[r²SCAN, harmonic] Nb2CuSi2 (P4/mbm), element: Cu: single-axis r.m.s. atomic displacement √⟨u²⟩ of Cu at T = 298 K (r2SCAN meta-GGA) = 0.084 Å